crystal & system & functional & remark & isotropic hyperfine coupling constant A$_{iso}$ of the 177Hf nucleus with the most spin density, charge state +1 [MHz] \\
\hline
interstitial Si near the interface of HfO2/SiO2 on Si(001) & 1.3 Å into the amorphous HfO2 from interface 2, the first interface of SiO2 with HfO2, bonded to 1 Hf + 3 O at charge +2, bonded to 3 O + 1 Si at charge 0 & hybrid DFT (HSE06) & one site in one model; its depth differs with its charge; this method missed its lab check & 13.5 \\